Computed values

Cu on Cd's site in zinc-blende CdTe (space group F-43m) (in its lowest form at each charge) was studied in r2SCAN meta-GGA (remark: not checked against measurements), where its lowest eigenvalue of the elastic dipole tensor in charge state 0 (positive for lattice expansion) equals -7.5 eV, its median of the three elastic dipole tensor eigenvalues for the defect with charge 0 (positive when the crystal tends to expand) equals -5.1 eV and its maximum eigenvalue of the elastic dipole tensor Pij for q = 0 (positive = expansive) equals -5.1 eV.

Mo diffusion by exchange with a vacancy in ruthenium aluminide (RuAl) (space group Pm-3m) (from substitutional Mo on the Ru sublattice plus an Ru vacancy, the most stable pair having Mo on an Al site) was studied in optB86b-vdW on r2SCAN geometries (remark: not checked against measurements; an upper bound; activation energies built on it missed their lab check), where its migration barrier in all three dimensions equals 2.49 eV and its E_saddle,max (solute hops) − E_min (solute–vacancy pair) equals 1.86 eV.

Te incorporated on the Se sublattice in ordered ZnSe0.25S0.75 (space group P-43m) (alloy with ordered site occupancies) was studied in DD-RSH-CAM (remark: a charge may not be stable; a further charge may be stable), where its highest stable defect charge state equals 2 e and its lowest stable net charge equals 0.00 e.

the Si-O bond-breaking step in wet etching of low-k OSG (modeled by the Si(CH3)(OH)2-OSiH3 cluster) by aqueous F⁻ (1 extra explicit H2O, 1 M etchant, associative mechanism) was studied in ωB97M-V/SMD//B3LYP-D4 (remark: this method missed its lab check; the change with temperature is unreliable; with so few waters the barrier may be far off), where its maximum Gibbs energy rise from the reactants or any minimum to a later transition state at 80 °C equals 39.7 kJ mol⁻¹ and its log10(k_Eyring/s⁻¹) per bond at 80 °C with 1 mol/L etchant equals 7.0.

Within r2SCAN ΔSCF on r2SCAN+rVV10 geometries, an F atom (bonded to Zr of the surface) of reacted CF2 (split into CHFO (with OH from the slab, on Zr) and F (on Zr)) on hydroxylated (-111) surface of monoclinic ZrO2 with 4.5 bridging OH groups per nm² (adsorption density 0.75 nm⁻²) (remark: its lab check passed, but had no case like this; other products may be lower) is found to have a F 1s binding energy (referenced to the vacuum level of the adsorbate-free surface, calibrated to one measured line) of 688.43 eV.

Within PBE0-D3(BJ)//ωB97X-D3(BJ), the product complex of the gas-phase protolysis Rh(CH2CHCHCH2)Cp + PH3 → Rh(CH2CHCHCH2)(PH2) + CpH (spin singlet) (remark: not checked against measurements) is found to have an enthalpy relative to the separated reactants at 298 K of 18.6 kJ mol⁻¹.

Within ωB97M-V/SMD//B3LYP-D4, the second transition state in the aqueous cleavage of the Sc-N bond of Sc(OH)2(H2O)-NHSc(OH)2(H2O) (a cluster model of ScN) by H2O2 (keeping its O-O bond) (3 further explicit waters, etchant at 1 mol/L, a path on which the metal first binds the new group; at this point: Sc-N breaks and H transfer) is found to have a Wiberg bond order (WBO) of the scandium–nitrogen bond to the leaving group of 0.13, an IAO atomic charge at the Sc centre of 1.37 e and a charge of the departing N atom in the intrinsic atomic orbital basis of -1.00 e.

a single zinc atom on the (100) face of aluminum was studied in transition-state theory on RPBE with r2SCAN+rVV10's prefactor (remark: the same calculation in r2SCAN+rVV10 missed its lab check on barriers), where its hopping rate per path in the easiest direction at 25 °C equals 5900 s⁻¹, its hopping rate per path in the easiest direction at 100 °C equals 390000 s⁻¹, its hopping rate per path in the easiest direction at 250 °C equals 4.7e+07 s⁻¹ and its hopping rate per path in the easiest direction at 400 °C equals 6.6e+08 s⁻¹.

Within r2SCAN on HSE06 geometries, Hf incorporated on the Al sublattice in theta-aluminum oxide (space group C2/m) (S = 1/2 center of charge 0 and roughly Cs symmetry, on the Al site coordinated by 6 O at 1.93 Å on average) is found to have a total spin population on the Al atoms of 0.22 electrons, a total spin population on the Hf atoms of 0.42 electrons and a total spin population on the O atoms of 0.36 electrons.

Within r2SCAN meta-GGA, interstitial O near the interface of amorphous Al2O3 on β-Ga2O3(-201) (3.1 Å into the amorphous Al2O3 from interface 1, bonded to 2 Al + 1 O at charge +2, bonded to 3 Al at charge -2) (remark: one site in one model; its depth differs with its charge; the same calculation in HSE06 missed its lab check) is found to have a (+1/0) CTL referenced to the VBM of β-Ga2O3 of 1.31 eV.

an orthorhombic (Pca2_1) Hf0.5Zr0.5O2(001) ferroelectric capacitor with W(110) electrodes at zero bias (8 cation monolayers, chemically ordered alloy, epitaxially strained bcc W, ideal abrupt monodomain, nonpolar reference cubic fluorite, Mo substituted for the electrode metal in the plane next to the film at the top interface, P pointing toward the bottom, away from the top interface) was studied in RPBE on r2SCAN+rVV10 geometries (remark: the same calculation in HSE06 missed its lab check), where its electron injection barrier at the electrode from which the polarization points away equals 1.43 eV, its electron barrier height for polarization directed toward the interface equals 1.83 eV, its depth of the valence-band maximum below the electrode Fermi level (P away from the interface) equals 2.73 eV and its EF − EV at the interface that the polarisation points towards equals 2.34 eV.

Within r2SCAN ΔSCF on r2SCAN+rVV10 geometries, an O atom (bonded to O and Ga of the surface; accepting an H bond from O) of reacted atomic O (turned into HO2 (with OH from the slab, on Ga)) on hydroxylated β-Ga2O3(010) (5.8 terminal OH/nm², 5.8 bridging OH/nm²) (adsorption density 0.73 nm⁻²) (remark: not checked against measurements; other products may be lower) is found to have an initial-state contribution to the O 1s core-level shift relative to O bonded to 2 H in gas-phase H2O of 0.91 eV.

Within r2SCAN+rVV10, a Cl atom (in Cl3Ge; bonded to Ge; one of 3 alike) of reacted GeCl4 (split into Cl3Ge (on O) and Cl (on Hf)) on a-HfO2 with OH coverage of 6.7 nm⁻² (adsorption density 0.84 nm⁻²) (remark: one small patch, and a learned potential made the glass; other products may be lower) is found to have a bond length d(Cl-Ge) of 2.11 Å and a z − z(top heavy atom of the adsorbate-free surface) of 3.2 Å.

A Zn atom (bonded to 4 O; 3.26 Å from the defect) at interstitial H (charge +1; as a hydroxyl; nearest metals Ga at 2.6 Å, In at 2.7 Å, In at 2.8 Å, In at 2.9 Å and Zn at 3.3 Å) in amorphous oxide with a metal composition of In:Ga:Zn = 5:1:6 was studied in r2SCAN meta-GGA (remark: such values missed their lab check; a learned potential made the glass; the sign means little, as η is near 1), where its electric quadrupole interaction constant C_Q(⁶⁷Zn) equals 17.0 MHz and its asymmetry parameter η of the electric field gradient tensor equals 0.90.

Within r2SCAN meta-GGA, an O atom (bonded to 2 Ga and 1 Zn; 2.96 Å from the defect) at an O vacancy (charge 0; the missing O was bonded to 2 Ga and 1 Zn; nearest metals Ga at 1.6 Å, Zn at 1.7 Å, Ga at 2.8 Å, Zn at 3.0 Å and Ga at 3.2 Å) in amorphous Ga-Zn-O with Ga:Zn = 1:1 (remark: not checked against measurements; a learned potential made the glass; with the core hole its sign may differ) is found to have an O 1s XPS binding energy shift (initial-state approximation) referenced to the mean of all O sites in the defect-free film of -0.18 eV and an initial-state O 1s core-level binding energy shift relative to the same atom in the defect-free structure of -0.05 eV.

Within r2SCAN-D4/SMD//B3LYP-D4, the aqueous cleavage of the Ge-Si bond of GeH2(OH)-SiH3 (a cluster model of SiGe) by HF with H3O⁺ (3 further explicit waters, etchant at 1 mol/L, its parts already together, direct path with no adduct) (remark: this method missed its lab check; ωB97M-V's barriers for Ge and SiGe are far above those from measured etch rates) is found to have a maximum Gibbs energy rise from the reactants or any minimum to a later transition state at 25 °C of 159.8 kJ mol⁻¹ and a decadic logarithm of the Eyring–Polanyi rate per bond in s⁻¹ at 25 °C with the pre-formed etchant complex at 1 mol dm⁻³ of -15.2.

Sc incorporated on the Co sublattice in cobalt disilicide (CoSi2) (space group Fm-3m) was studied in r2SCAN meta-GGA, where its Bader charge on Sc equals 1.34 e, its local magnetic moment on Sc equals 0 Bohr magnetons, its relaxation volume ΔV_rel equals 16.6 Å^3, its minimum Sc-Si distance equals 2.50 Å and its minimum Sc-Co distance equals 3.15 Å.

Within r2SCAN meta-GGA, H_i defect in amorphous In-W oxide, cation ratio In:W = 14:1 (EF at CBM, ½H2 as reference state, 156-atom structure no. 2) (remark: a learned potential made the glass; not checked against measurements; the trap may ionise in a larger cell; includes a lasting rearrangement of the glass) is found to have an energy of formation at the most favourable site as a hydroxyl group with two neighbouring trapped electrons (charge -1) of 0.27 eV.

Within HSE06 hybrid DFT, Zn on Al's site near the interface of amorphous Al2O3 on amorphous In3GaZn2O8 (1.3 Å into the amorphous Al2O3 from interface 1, at a site bonded to 4 O) (remark: one site in one model; a metastable level; the glass itself may hold the carrier; this method missed its lab check) is found to have a (0/-1) charge transition level above the a-In3GaZn2O8 VBM of 0.91 eV, a CTL (0/-1) depth below the a-In3GaZn2O8 CBM of 1.36 eV, a (0/-1) charge transition level above the a-Al2O3 VBM of 0.79 eV and a CTL (0/-1) depth below the a-Al2O3 CBM of 4.64 eV.

Rh incorporated on the Ti sublattice in titanium disilicide (TiSi2) (space group Cmcm) (chemical-potential range limited by precipitation of the pure elements or by vacancies forming spontaneously, without other compounds as competing phases) was studied in r2SCAN meta-GGA (remark: not checked against measurements), where its Rh impurity formation energy in the Ti-rich limit, referenced to bulk Rh equals 1.65 eV and its Rh impurity formation energy in the Si-rich limit, referenced to bulk Rh equals 0.24 eV.

Within DD-r2SCAN, Ag incorporated on the Ge sublattice in rutile germania (spin-polarized, total moment 0 μB at charge state +1 and 1 μB at charge state 0, not the lowest-energy structure but a metastable one at charge state +1) (remark: such values missed their lab check) is found to have a vertical transition energy for radiative electron capture, initial charge state +1 of 2.82 eV, a vertical photoionisation energy for electron release from charge state 0 of 4.70 eV, a vertical emission energy for radiative capture of a hole by the defect in charge state 0 of 0.30 eV and a vertical valence-band-to-defect transition energy, initial charge +1 of 2.18 eV.

A C atom (in C4H13N2OTi; bonded to 3 H and N; one of 4 alike) of the adsorbed product of the step O-Ti(NMe2)3* + H2O → O-Ti(NMe2)2(OH)* + HNMe2 (earlier: Ti(NMe2)4 binds at O-H and loses NMe2 as HNMe2) on a-InGaZnO4 with OH coverage of 6.9 nm⁻² (adsorption density 0.86 nm⁻²) was studied in PBEsol ΔSCF on r2SCAN+rVV10 geometries (remark: not checked against measurements; one small patch, and a learned potential made the glass; the surface is metastable, as it has a lower form; the product may have lower forms), where its C 1s core-level shift vs. C bonded to 3 H and N in gas-phase Ti(NMe2)4, averaged over 8 such atoms equals -0.38 eV.

The band of the C-H stretch of CH3 bonded to C (the higher in wavenumber of 2 such; one mode per cell) at the reacting site before the step Et* → CH2=CH2* + H* (earlier: Et is adsorbed alone) on uncovered (110) face of molybdenum (in-plane cell area of 1.1 nm²) was studied in DFT (PBEsol) (remark: not checked against measurements), where its IR band intensity per simulation cell (electric field along the surface normal) equals 4.7 km/mol.

the reaction cyclo[CCH(O)CHCHCH]* → cyclo[CCHCHCHCH]* + O* on Cu(111) was studied in harmonic transition-state theory on rev-vdW-DF2 (remark: this method missed its lab check on barriers), where its decadic logarithm of the forward rate coefficient in s⁻¹ at 200 °C equals 6.3, its decadic logarithm of the forward rate coefficient in s⁻¹ at 300 °C equals 7.5, its decadic logarithm of the forward rate coefficient in s⁻¹ at 400 °C equals 8.3 and its log10 of the backward rate constant in site⁻¹ s⁻¹ at 300 °C and unit coverages equals 5.2.